triclinic C<sub>20</sub>H<sub>20</sub>Cl<sub>4</sub>I<sub>2</sub>N<sub>4</sub> (P-1, no. 2); r²SCAN+rVV10; G 4.2 GPa; E 11.4 GPa; Poisson coefficient 0.35; D<sub>calc</sub> 2.08 g/cc; bulk modulus (K) 11.9 GPa; universal anisotropy index (5G_V/G<sub>R</sub> + K<sub>V</sub>/K<sub>R</sub> − 6) 6.4